DFT results

compound & case & theory & remark & interlayer binding energy per unit area for the AbC BaC stacking [meV/Å^2] & sliding barrier out of AbC BaC stacking [meV per unit cell] & area-normalised sliding barrier from the AbC BaC stacking [meV/Å^2] & sliding barrier out of AbC AcB stacking [meV per unit cell] & max. interlayer shear stress τ$_{max}$ leaving AbC BaC stacking order [MPa] \\
\hline
HfSSe-on-SnS$_{2}$ bilayer, with the HfSSe layer ordered S-Hf-Se upward, going from AbC AcB to AbC BaC stacking by sliding & site letters run upward, cations lowercase and anions uppercase, layers constrained to equal in-plane lattice constants & optB86b-vdW & not checked against measurements; sensitive to the choice of valence shells & 20.67 & 21.04 & 1.804 & 8.62 & 386 \\